Crystal, Space group, Method, Net magnetic moment [μB per atom]
BaY2Se4, Cm, HSEsol, 0.00
Cd2Cr2O5, C2/m, r²SCAN+U, 0.00